Compound & Space group & System & Method & Remark & Result \\
\hline
AlGa2N3 & Imm2 & - & PBEsol & - & ΔE_f -0.91 eV per atom \\
CuScTe2 & P3m1 & - & PBE & doubtful: the gap is so narrow that the bands may be inverted & harmonic average of the effective mass of holes over crystal directions 0.351 m0 \\
Ta2O5 & Cmmm & (010) surface, 19.5 Å film & SevenNet-l3i5 (machine-learned potential) & - & E_surf 0.66 J/m^2 \\
Al3GaAs2Sb2 & Pm & - & r²SCAN & - & harmonic average of the effective mass of holes over crystal directions 0.204 m0; alloy formation enthalpy from the R3m parent compounds Ga2AsSb and Al2AsSb 2.569 meV per atom \\
PdLi2H4 & I4/mmm & - & PET-OMat-S (machine-learned potential) & - & C44 8.16 GPa; Poisson's ratio (Voigt–Reuss–Hill average) 0.278 \\
A15 trimolybdenum silicide & - & tungsten substituting for molybdenum, x_W = 8.33% & PBEsol & - & cell parameter a 4.861 angstrom; doped-site bond distance d_avg, averaged over the 14 nearest neighbours 2.824 angstrom; volume change per atom 0.184 % \\
W4BO & I-4m2 & (100) facet, 6.5 Å slab & RPBE & doubtful: it includes the strain energy of another functional's geometry & E_surf 1.73 J/m^2 \\
AlGaInN3 & P21 & (100) facet, 9.8 Å slab & PBEsol+D3 & - & ionization potential (IP) 5.49 eV \\
Bi4Se5S & Pm & - & vdW-DF-C09 & - & alloy formation enthalpy from the R-3m parent compounds Bi2Se3 and Bi2S3 7.223 meV per atom \\
InBiSe3 & R3m & freestanding sheet, 3L & PBE+D3(BJ) & doubtful & electron affinity 5.43 eV \\
ZnCd2Te3 & P3m1 & - & PBE & - & cell parameter a 4.574 angstrom; lattice constant c 11.25 angstrom; calculated density 5.483 g/cm^3; mean nearest-neighbour (NN) spacing 2.770 angstrom; shortest interatomic distance 2.675 angstrom \\
HZO & Pc & (010) facet, 5.2 Å slab & PBEsol & - & electron affinity 3.39 eV \\